First-principles data

## Ge (germanium) (Fd-3m, No. 227), Pd substituting for Ge at the 90° Shockley partial, Burgers vector 1/6⟨112⟩, line along ⟨110⟩, glide plane (111), core structure: glide set, with the double-period reconstruction, one defect per 16.1 Å of line
r2SCAN results
d<sub>NN</sub>(Pd), bulk, q = 0: 2.40 Å
Löwdin charge of Pd in the bulk, charge state 0: 0.40 e
relaxation volume Ω<sub>rel</sub> in the bulk for charge state 0: -1.5 Å3